{"formula": "triclinic Y3Fe4Al2", "sg": "P-1", "xc": "r2SCAN", "bulk elastic modulus [GPa]": 82}
{"formula": "Y3Mg2Os", "sg": "Cmmm", "case": "(100) surface", "xc": "r2SCAN", "work function Φ [eV]": 3.28}
{"formula": "BiInSe3", "sg": "R3m", "xc": "r²SCAN+rVV10", "rigidity modulus [GPa]": 15, "Young modulus [GPa]": 39}
{"formula": "monoclinic MgTi3N4", "sg": "C2/m", "xc": "r2SCAN", "magnetic moment per atom [Bohr magnetons per atom]": 0.00}